Computed values

- Ag(S) Σ11 (113)/[1-10] symmetric tilt grain boundary, fcc Ag host with S at the boundary, areal solute density 1/0.70 nm⁻²: RPBE (remark: the same calculation in r2SCAN missed its lab check) E_seg,min (from a bulk Ag substitutional site, negative if bound) -0.08 eV